DFT results

crystal; symmetry; theory; ΔHf [eV/atom]
K2In2Se3; C2/m, No. 12; r2SCAN+rVV10; -1.1